Computed values

According to PET-MAD-S 1.6 (machine-learned potential), NbWMn4 (P-3m1) (+3% biaxial strain in the (0001) plane, other dimensions held) has an elastic strain energy of 30.64 meV per atom and a mean in-plane normal stress in the tension-positive convention of 11.75 GPa.